Calculated properties

r2SCAN run on SrCu4Zn4 (I4/m) finished: lightness in the CIE L*a*b* color space = 87, colour parameter a* = -1, color parameter b* = 10, CIELAB chroma = 10